Computed values

- AuSnSb (F-43m), neutral Cu interstitial, 24-atom cell, from the pure elements: DFT-PBEsol defect formation energy 0.82 eV
- PtTiHfS6 (P3m1, trigonal), neutral Pt_i, supercell size: 36 atoms, reference: pure elements: r²SCAN-L (remark: doubtful: it includes the strain energy of another functional's geometry) defect formation energy 0.80 eV
- AlHf3N2 (P63/mmc, hexagonal), Ge_Al, site fraction 1/8: DFT-r2SCAN near-Fermi-level density of states (DOS, window half-width ≈ 0.4 eV) 0.291 states/eV per atom
- Ti2La3N6, (101) thin film, ~8 Å thick, indexed on the ordered crystal's axes, outermost Ti replaced by V: DFT-r2SCAN calculated Eg (direct) 1.073 eV
- hafnium digermanide (HfGe2) (Cmcm, orthorhombic), (110) face, 14.7 Å thick film: rVV10 near-Fermi-level density of states (DOS, window half-width ≈ 0.2 eV) 0.334 states/eV per atom
- UBN (100) surface (Cmcm, orthorhombic), 7.1 Å thick film: PBEsol+SOC near-Fermi-level density of states (DOS, window half-width ≈ 0.2 eV) 1.894 states/eV per atom
- TaTe3 (P21/m): rVV10 bulk elastic modulus 39 GPa
- In3BiSe6 (P21/m, monoclinic): r²SCAN+rVV10 calculated widest gap in the density of states around EF 1.439 eV, calculated occupied-unoccupied gap 1.439 eV